{"compound": "amorphous HfO2 with 6.7 OH per nm²", "system": "reaction O-H* + Ru(EtCp)2 → O-Ru(EtCp)* + EtCpH (Ru(EtCp)2 = bis(ethylcyclopentadienyl)ruthenium) at a full inhibitor layer of butylphosphonic acid (bound by BuPO3H2 + OH* → PC4H10O3* + H2O; 3.3 per nm²), 1.19 nm² cell, gas at 10 Pa", "method": "transition-state theory on HSE06-D3(BJ)//r2SCAN+rVV10", "remark": "not checked against measurements; one patch of a glass that a learned potential made; with estimated vibrations", "log10 of the net rate per site in s⁻¹ at 150 °C, ignoring competing reactions": -40.4, "log10 of the net rate per site in s⁻¹ at 250 °C, ignoring competing reactions": -33.0, "log10 of the net rate per site in s⁻¹ at 350 °C, ignoring competing reactions": -27.9}